Calculated properties

When NaCrS₂ (Fd3̄m) is calculated with PBE, the density is 3.25 g/cm³, the signed distance to the hull of all other phases (positive above) is 30 meV/atom and the cohesive energy per atom is 3.76 eV per atom. Measurements on NaCrS2 (caswellsilverite, R-3m) find a density of 3.3 g/cm³ (calculated from cell, X-ray).